Simulation summary

According to optB88-vdW//r²SCAN+rVV10, the reaction [CH3O]* + Ru(EtCp)2 → EtCp* + [CH3O]Ru(EtCp) (Ru(EtCp)2 = bis(ethylcyclopentadienyl)ruthenium) at a full inhibitor layer of trimethoxy(propyl)silane (bound by Si(nPr)(OMe)3 → SiC5H13O2* + CH3O*; 1.7 per nm²), less one molecule per cell, on TiN(100) (clean surface) (lateral cell area: 1.78 nm²) (remark: not checked against measurements) has a reaction energy from the separated reactants to the separated products of 2.18 eV.

At the optB88-vdW//r²SCAN+rVV10 level, the reaction [C2H3O2]* + AlMe3 → Me* + [C2H3O2]AlMe2* (AlMe3 = trimethylaluminium) at a full inhibitor layer of acetic acid (bound by AcOH → C2H3O2* + ½ H2; 7.4 per nm²) on bare W(110) slab (lateral cell area: 1.48 nm²) (remark: not checked against measurements) shows a ΔE_rxn (separated reactants → adsorbed products) of 0.62 eV.

According to ωB97M-V/C-PCM//B3LYP-D4, HF-induced splitting of In(OH)2(H2O)-OIn(OH)2(H2O) (In2O3 model cluster) at its In–O bond under aqueous conditions (3 additional explicit water molecules, 1 M etchant, pathway in which the metal first binds the incoming group) (remark: this method missed its lab check; includes the metal's uptake of water; the metal may hold too few waters; forms with a further bridge, which can be much lower, were left out) has a Gibbs free energy of the reactant complex relative to the separated reactants at 25 °C of -75.0 kJ mol⁻¹, a first transition-state free energy referenced to the reactants at infinite separation (indium–fluorine bond formation, 25 °C) of -39.9 kJ mol⁻¹, an intermediate free energy referenced to the free reactants (bond not yet broken, entering group other than water bonded to the metal, 25 °C) of -113.1 kJ mol⁻¹, a Gibbs free energy of TS2 (In–O bond cleavage) relative to the separated reactants at 25 °C of -42.8 kJ mol⁻¹ and a Gibbs free energy change from the separated reactants to the product complex at 25 °C of -42.8 kJ mol⁻¹.

According to CCSD(T)//ωB97X-D3(BJ), the gas-phase dissociative electron attachment e⁻ + SeH(NMe2) → Se(NMe2) + H⁻ (remark: not checked against measurements) has a reaction threshold energy from thermochemistry at 0 K of 2.05 eV.